hybrid DFT (HSE06) run on LaFeAl11 (space group P-1), neutral lanthanum self-interstitial, 26-atom simulation cell finished: density of electronic states g(E) within roughly 0.4 eV on either side of the Fermi level = 0.404 states/eV per atom
hybrid DFT (HSE06) run on Ba2Ir2BGe2 (space group C2/m), neutral germanium antisite on the boron site, 28-atom host supercell, chemical potentials taken from the elemental phases (remark: doubtful: it includes the strain energy of another functional's geometry) finished: defect formation energy = 0.7 eV
DFT (LDA) run on WSTe, neutral tungsten-site vacancy (12-fold site) in a sheet, 36-atom host supercell, chemical potentials taken from the elemental phases (remark: doubtful: it includes the strain energy of another functional's geometry) finished: defect formation energy = 4.2 eV
DFT (r2SCAN) run on LiSr3Ru2O9 (space group P-3) finished: lattice parameter a = 5.517 angstrom, c-axis lattice parameter = 6.777 angstrom